Simulation summary

tetragonal InAsS4 [I-4, no. 82] was studied in r2SCAN+rVV10 and r2SCAN, where its strongest infrared line wavenumber equals 310 1/cm, its infrared intensity IIR of the strongest IR-active phonon equals 505 km/mol, its ΣI_IR equals 1549 km/mol and its highest polar longitudinal optical phonon frequency equals 427 1/cm.